orthorhombic Y5Ta2C7 in Cmmm | r2SCAN meta-GGA | plasma frequency: 2.29 eV | rms Fermi velocity: 3.57 ×10⁵ m/s | resistivity times mean free path: 38.2 ×10⁻¹⁶ Ω m² | lowest plasma frequency: 0.91 eV | highest plasma frequency: 2.86 eV | resistivity times mean free path along best axis: 24.1 ×10⁻¹⁶ Ω m²
monoclinic Ag3BiSe4 in C2/m, neutral Bi vacancy, Bi-rich limit | r2SCAN meta-GGA (remark: ends as Ag on Bi's site beside a vacancy of Ag) | change of net moment: 0.0 μB
Sr2MgIr in R3m | r2SCAN+rVV10 | field gradient Vzz (Ir): 6.61 ×10²¹ V/m² | field gradient's asymmetry (Ir): 0.00
rhombohedral BaZr(BO3)2 in R-3, vanadium at the Zr position | r2SCAN with HSE06 band edges | zero phonon line (hole capture at charge -1): 3.25 eV | relaxation energy (hole capture at charge -1): 1.09 eV | mean phonon energy (hole capture at charge -1): 99 meV | lower bound on the Huang Rhys factor (hole capture at charge -1): 11.1 | classical barrier to nonradiative capture (hole capture at charge -1): 1.07 eV | emission peak if radiative (hole capture at charge -1): 2.16 eV